Simulation summary

rVV10 predicts that 2H-WSe2 (space group P6_3/mmc) has a lowest q = 0 optical phonon frequency ν_opt (minus sign if imaginary) of 20.92 cm^-1. DFT-PBE gives tetragonal SnPbTi2O6 (space group P4mm) a lowest q = 0 optical phonon frequency ν_opt (minus sign if imaginary) of 73.73 cm^-1, a mean electronic dielectric constant ε_∞ of 6.217, a long-wavelength refractive index n_∞ averaged over polarisation directions of 2.493 and an extraordinary minus ordinary refractive index of -0.030. AM05 gives trigonal ordered HgS0.25Se0.75 (space group P3m1) a lowest q = 0 optical phonon frequency ν_opt (minus sign if imaginary) of 19.38 cm^-1. MACE-MPA-0+D3(BJ) (machine-learned potential) predicts that trigonal CaZn2P2 (space group P-3m1) (+1.5% equibiaxial strain in (10-10)) has a lowest q = 0 optical phonon frequency ν_opt (minus sign if imaginary) of 92.00 cm^-1. SevenNet-l3i5 (machine-learned potential) predicts that rhombohedral ordered Na0.5Li0.5TaO3 (space group R32) has a lowest q = 0 optical phonon frequency ν_opt (minus sign if imaginary) of -121.4 cm^-1. DFT-PBEsol predicts that tetragonal Cu2AsF (space group P-4m2) has a lowest q = 0 optical phonon frequency ν_opt (minus sign if imaginary) of 40.74 cm^-1. DFT-r2SCAN gives orthorhombic Li2PdO2 (space group Immm) (using the Li2CuO2 cell parameters) a lowest q = 0 optical phonon frequency ν_opt (minus sign if imaginary) of 234.7 cm^-1. SevenNet-0 (machine-learned potential) predicts that anatase TiO2 (space group I41/amd) has a lowest q = 0 optical phonon frequency ν_opt (minus sign if imaginary) of 80.71 cm^-1. MACE-MPA-0 (machine-learned potential) gives trigonal FeMoPAs (space group P3m1) a lowest q = 0 optical phonon frequency ν_opt (minus sign if imaginary) of 150.1 cm^-1. EAM (force field) predicts that AgAl3 (space group P4/mmm) (-1% biaxial strain in the (001) plane) has a lowest q = 0 optical phonon frequency ν_opt (minus sign if imaginary) of 95.87 cm^-1. Stillinger-Weber (force field) gives trigonal ordered Hg0.5Zn0.5Se0.5Te0.5 (space group P3m1) (+1.5% equibiaxial strain in (11-20)) a lowest q = 0 optical phonon frequency ν_opt (minus sign if imaginary) of 55.84 cm^-1. revPBE+D3(BJ) gives InAlO3 (space group R32) a lowest q = 0 optical phonon frequency ν_opt (minus sign if imaginary) of 141.6 cm^-1.